optB86b-vdW predicts that Ca2Rh in I4/mcm, no. 140 (remark: doubtful: it includes the strain energy of another functional's geometry) has an enthalpy of formation of -0.35 eV per atom.
PBEsol gives YScIn2N4 in P21/m, no. 11 an enthalpy of formation of -0.86 eV per atom.